Simulation summary

Compound, Space group, Case, Functional, Ionization energy [eV], measured
zinc-blende AlAs, F-43m, "(110) surface, 8.1 Å film", r2SCAN, 5.67, AlAs (F-43m): ionisation energy 6 eV